Calculated properties

1. SiGe5P8 [Pm]: hybrid DFT (HSE06) calculated minimum vertical band gap 0.498 eV
2. HgZrN2 [R-3m]: HSE06@PBE calculated minimum vertical band gap 1.875 eV
3. ScSb₃Se₄Te₂ [R3m, #160], uniaxially strained by -1% along [0001]: DFT (LDA) (remark: doubtful: the gap is so narrow that the bands may be crossed or inverted) calculated minimum vertical band gap 0.130 eV
4. Rb₃NaLi₄S₄ [P-43m, #215]: hybrid DFT (HSE06) calculated minimum vertical band gap 3.209 eV